{"formula": "monoclinic SnReSe4", "sg": "#10", "case": "at a pressure of 0.5 GPa", "xc": "DFT-PBE", "magnetic moment per atom [μB/atom]": 0.00}
{"formula": "trigonal SnSi2", "sg": "#156", "xc": "GFN1-xTB (tight binding)", "mean atomic volume [Å3/atom]": 25.1}